DFT results

With AM05, we obtain for TaGe (P63/mmc) (remark: doubtful: it includes the strain energy of another functional's geometry) an energy relative to the P213 structure of 174.8 meV/atom.